First-principles data

Within r²SCAN, the v_{In}[0] defect in hexagonal indium(III) nitride (36-atom cell, In-rich) is found to have a defect formation enthalpy ΔHf of 6.45 eV. Within PET-OMat-S+D3(BJ) (machine-learned potential), a neutral Se-on-Ga antisite (site 3 of 3) in In5Ga3TeSe7 in Pm (32-atom cell, from the pure elements) is found to have a defect formation enthalpy ΔHf of 1.78 eV. The Hᵢ[0] defect in strontium tin oxide (Sr₄SnO₆) in #167 (44-atom cell, from the pure elements) was studied in r²SCAN, where its defect formation enthalpy ΔHf equals 2.08 eV. The Hᵢ[0] defect in L21 Au₂InZr (32-atom cell, from the pure elements) was studied in N12 (remark: doubtful: it includes the strain energy of another functional's geometry), where its defect formation enthalpy ΔHf equals 1.17 eV. The v_{Ga}[0] defect (next to 2 As and 2 Sb) in AsGa₂In₂Sb₃ in #38 (32-atom cell, from the pure elements) was studied in r²SCAN, where its defect formation enthalpy ΔHf equals 2.51 eV. A neutral As vacancy (site 2 of 3) in Al5As3Sb2 in R3m (40-atom cell, from the pure elements) was studied in optB86b-vdW (remark: doubtful: it includes the strain energy of another functional's geometry), where its defect formation enthalpy ΔHf equals 3.16 eV. Within r²SCAN, the Bᵢ[0] defect in zirconium tantalum silicide (ZrTaSi) in #129 (24-atom cell, from the pure elements) is found to have a defect formation enthalpy ΔHf of 1.05 eV. The Ti_{Mo}[0] defect (site 1 of 5) in titanium vanadium molybdenum nitride (Ti₂VMo₅N₄) in #25 (24-atom cell, from the pure elements) was studied in SG4 (remark: doubtful: it includes the strain energy of another functional's geometry), where its defect formation enthalpy ΔHf equals -1.47 eV. Within GGA-PBEsol, the v_{Ge}[0] defect (6-fold site) in gallium germanide (Ga₆Ge₅) in #167 (44-atom cell, Ga-rich) is found to have a defect formation enthalpy ΔHf of 1.29 eV. Within LDA, the Mgᵢ[0] defect in Mg₁₄InBi intermetallic in #123 (32-atom cell, from the pure elements) (remark: doubtful: it includes the strain energy of another functional's geometry) is found to have a defect formation enthalpy ΔHf of 1.73 eV. Within LDA, the v_{Cd}[0] defect (site 2 of 3) in magnesium cadmium zinc sulfide (Mg₂Cd₃Zn₃S₈) in #6 (32-atom cell, from the pure elements) (remark: doubtful: it includes the strain energy of another functional's geometry) is found to have a defect formation enthalpy ΔHf of 4.16 eV. The v_{Te}[0] defect (site 1 of 3) in SSb₂Te₂ in #2 (30-atom cell, from the pure elements) was studied in r²SCAN+D3(BJ), where its defect formation enthalpy ΔHf equals 1.32 eV. The Ba_{Sr}[0] defect in BaSrPtZn intermetallic in #160 (28-atom cell, from the pure elements) was studied in GGA-PBEsol, where its defect formation enthalpy ΔHf equals 0.05 eV. Within HSE, the v_{N}[0] defect (next to 3 Ga, 1 In and 2 Sc) in scandium indium gallium nitride (ScInGa₂N₄) in #12 (32-atom cell, from the pure elements) (remark: doubtful: it includes the strain energy of another functional's geometry) is found to have a defect formation enthalpy ΔHf of 3.13 eV. Within r²SCAN+rVV10, the Se_{Te}[0] defect (site 2 of 3) in SeTe₃W₂ in #187 (48-atom cell, from the pure elements) is found to have a defect formation enthalpy ΔHf of -0.78 eV. Within GGA-PBEsol, a neutral Na vacancy in NaSO2Br in P21/m (30-atom cell, from the pure elements) is found to have a defect formation enthalpy ΔHf of 4.11 eV. Within GGA-PBEsol, the Mg_{Al}[0] defect in MgLa₂Al intermetallic in #123 (32-atom cell, from the pure elements) is found to have a defect formation enthalpy ΔHf of 0.45 eV. Within HSE, the Sc_{Sr}[0] defect in strontium scandium titanium oxide (Sr₂ScTiO₆) in #12 (30-atom cell, from the pure elements) (remark: doubtful: it includes the strain energy of another functional's geometry) is found to have a defect formation enthalpy ΔHf of -3.81 eV. Within r²SCAN+D4, the v_{Se}[0] defect (site 3 of 4) in CdHg₄SSe₄ in #44 (30-atom cell, from the pure elements) is found to have a defect formation enthalpy ΔHf of 1.96 eV. Within PET-OMAD-S (machine-learned potential), the v_{Al}[0] defect (site 2 of 3) in indium gallium aluminum arsenide (In₃GaAl₃As₇) in #44 (28-atom cell, from the pure elements) is found to have a defect formation enthalpy ΔHf of 3.59 eV. Within optB88-vdW, the Au_{Ni}[0] defect in Ni₂AuAgSn₄ intermetallic in #12 (32-atom cell, from the pure elements) (remark: doubtful: it includes the strain energy of another functional's geometry) is found to have a defect formation enthalpy ΔHf of 0.58 eV. Within optB88-vdW, the Mg_{Mo}[0] defect in magnesium molybdenum oxide (Mg₃MoO₆) in #146 (70-atom cell, from the pure elements) (remark: doubtful: it includes the strain energy of another functional's geometry) is found to have a defect formation enthalpy ΔHf of 7.56 eV. Within LDA, the Va_{Si}[0] defect in GeSi₂Ti₂V in #65 (36-atom cell, from the pure elements) (remark: doubtful: it includes the strain energy of another functional's geometry) is found to have a defect formation enthalpy ΔHf of 2.34 eV. Within r²SCAN+SOC, a neutral Ag vacancy in MgYAgCu in F-43m (32-atom cell, from the pure elements) is found to have a defect formation enthalpy ΔHf of 0.66 eV.